Sn replacing Zn near the interface of an amorphous Al2O3 layer on amorphous InGaZn4O7, 1.4 Å from interface 2 in a-InGaZn4O7, coordinated by 4 O
functional: TASK
remark: one site in one model; shallow levels aren't counted; includes a wider rearrangement of the stack
equilibrium trap charge state with E_F at E_v of a-InGaZn4O7: 2 e
q(E_F = E_CBM), a-InGaZn4O7: 0.00 e